formula; space group; theory; result
Cs₂Ge₂S₅; C2/c; r²SCAN+rVV10; occupied S 3p band centre relative to the VBM -1.80 eV
Li₃Tl₃CdI₈; R3̄m; r²SCAN+rVV10; occupied I 5p band centre relative to the VBM -1.91 eV
BaSrPbBr6; P-31c; r²SCAN+rVV10; occupied Br 4p band centre relative to the VBM -1.28 eV
Ag₃Bi₃TiSe₈; R3̄m; r²SCAN+rVV10; "occupied Ti 3d band centre relative to the VBM -2.85 eV; number of electrons in occupied 4p states per Se atom 4.7; occupied Se 4p band centre relative to the VBM -3.12 eV"